We ran hybrid DFT (HSE06) on CuAg2YF8 in P-1, triclinic and found that its sizes of the largest moments within atomic spheres (Cu) is 0.80 μB and its sizes of the largest moments within atomic spheres (Ag) is 0.34 μB. When GaAg5Mg6 in Cmmm, orthorhombic is calculated with DFT (r2SCAN), the states at the Fermi level is 0.27 per eV per atom.